DFT results

Formula  Space group  measured  Functional  Clamped-ion permittivity ε_∞ computed with the r2SCAN functional
HgIn2S4  Fd-3m  -  DFT (r2SCAN)  7.71
Li₉Cu₇Te₈  F4̄3m  -  DFT (r2SCAN)  8.88
Ag₄HgGe₂S₇  Cc  -  DFT (r2SCAN)  7.23
WO₃  Amm2  WO3 (P21/c): electronic permittivity = 5 (300 K)  DFT (r2SCAN)  5.19
Li₃InV₂O₈  R3  -  DFT (r2SCAN)  3.11
RbAgZrSeS₂  Cmcm  -  DFT (r2SCAN)  7.04
Bi₃O₃(AsO₄)  R3m  -  DFT (r2SCAN)  4.96
Na₂₃Ag(CN₂)₁₂  Cm  -  DFT (r2SCAN)  2.73
Li4Sc3Zr7Ir8Cu3Sn6Sb4  P2  -  DFT (r2SCAN)  18.51
GaAlSb2  I-42d  -  DFT (r2SCAN)  12.19
reidite-type HfSiO₄  -  HfSiO4 (phase not stated): electronic permittivity = 3.8  DFT (r2SCAN)  4.02
ZnGaPS  Pmn2₁  -  DFT (r2SCAN)  7.13
ZnTe  P6₃mc  ZnTe (F-43m): electronic permittivity = 7.4  DFT (r2SCAN)  7.74
Mg₂Hg₈SeS₉  C2  -  DFT (r2SCAN)  7.66
Rb₂TiO₃  Cmcm  -  DFT (r2SCAN)  2.77
Mg₂PN₃  Cmc2₁  -  DFT (r2SCAN)  3.97